Simulation summary

formula	system	functional	remark	result
Ru(0001) (clean surface)	reaction Hf(MeCp)2Me(OMe) → C14H19HfO* + H* (by C-H scission; Hf(MeCp)2Me(OMe) = methoxo(methyl)bis(methylcyclopentadienyl)hafnium) at a full inhibitor layer of butylphosphonic acid (bound by BuPO3H2 → PC4H10O3* + ½ H2; 5.7 per nm²), less one molecule per cell,, 1.57 nm² of surface per supercell	r2SCAN+rVV10	an unconfirmed saddle; the reference layer relaxed to a lower form	C–H distance between the reacting atoms in the transition state 1.87 Å; H–Ru distance between the reacting atoms in the transition state 2.00 Å; C–Ru distance between the reacting atoms in the transition state 3.23 Å
bare Cu(111)	reaction RuCp2 → C10H9Ru* + H* (by C-H scission; RuCp2 = bis(cyclopentadienyl)ruthenium) at a full inhibitor layer of aniline (bound by aniline → C6H6N* + ½ H2; 5.4 per nm²), less one molecule per cell,, 1.48 nm² cell	r2SCAN+rVV10	-	C–H distance between the reacting atoms in the transition state 1.99 Å; H–Cu distance between the reacting atoms in the transition state 1.74 Å; C–Cu distance between the reacting atoms in the transition state 2.07 Å